Compound; Space group; Method; Result
LiZn4Sb3; R-3m; GGA-PBE; calculated band gap 0.00 eV
MoTe3; Cmcm; rev-vdW-DF2; volume 25.3 Å³/atom
TiFeOsSi; F-43m; HSE; calculated least direct gap 2.10 eV
monoclinic Sc₂InCl₄F₃; P2/m; r2SCAN+rVV10; bulk modulus 33 GPa